Calculated properties

When a 5-layer stack of MoS2 in AbA CaC AbA BcB CaC stacking (atomic planes listed from the bottom, A/B/C for anions and a/b/c for cations) is calculated with r2SCAN+rVV10 (remark: not checked against measurements), the change in average atomic-site electrostatic potential from layer 1 to layer 2 (numbered from the bottom up) is 61.6 mV, the interlayer charge transfer (electrons moving from layer 1 up to layer 2) is -1.81 ×10¹² cm⁻², the change in average atomic-site electrostatic potential from layer 2 to layer 3 (numbered from the bottom up) is -55.2 mV, the interlayer charge transfer (electrons moving from layer 2 up to layer 3) is 1.79 ×10¹² cm⁻², the change in average atomic-site electrostatic potential from layer 3 to layer 4 (numbered from the bottom up) is -56.6 mV and the interlayer charge transfer (electrons moving from layer 3 up to layer 4) is 1.77 ×10¹² cm⁻².
When a 5-layer stack of WSe2 in AbA CaC BcB CaC AcA stacking (atomic planes listed from the bottom, A/B/C for anions and a/b/c for cations) is calculated with r2SCAN+rVV10 (remark: not checked against measurements), the change in average atomic-site electrostatic potential from layer 1 to layer 2 (numbered from the bottom up) is 54.5 mV, the interlayer charge transfer (electrons moving from layer 1 up to layer 2) is -1.49 ×10¹² cm⁻², the change in average atomic-site electrostatic potential from layer 2 to layer 3 (numbered from the bottom up) is 47.9 mV, the interlayer charge transfer (electrons moving from layer 2 up to layer 3) is -1.46 ×10¹² cm⁻², the change in average atomic-site electrostatic potential from layer 3 to layer 4 (numbered from the bottom up) is -47.4 mV and the interlayer charge transfer (electrons moving from layer 3 up to layer 4) is 1.46 ×10¹² cm⁻².